* the transition state for diffusion of P into the Al/Ir-terminated IrAl(110) surface, 2.0 P atoms/nm², between its most stable site on the surface and that 2.15 to 4.3 Å deep: rev-vdW-DF2 (remark: a whole plane shifted sideways, so it may depend on the slab's size; the saddle leads to a state with a displaced host atom) Δz of P from the topmost clean-surface atoms (positive outward) -2.49 angstrom, P–Ir nearest-neighbour distance 2.21 angstrom, P–Al nearest-neighbour distance 2.31 angstrom, partial charge on P from Bader analysis -0.24 e